Simulation summary

| compound | space group | system | theory | result |
|---|---|---|---|---|
| 1T-HfS2 | P-3m1 | interstitial Pt | DD-RSH-CAM | nearest-neighbor Pt-S distance (charge state +4) 2.41 Å; nearest-neighbor Pt-S distance (charge state +3) 2.41 Å; nearest-neighbor Pt-S distance (charge state +2) 2.38 Å; nearest-neighbor Pt-S distance (charge state 0) 2.35 Å |
| Zn4SeS3 | P-43m, No. 215 | Pt_Zn, an ordered alloy | HSE06 | nearest-neighbor Pt-S distance (charge state -2) 2.34 Å; magnitude of the Pt displacement from its lattice site for defect charge -2 0.83 Å |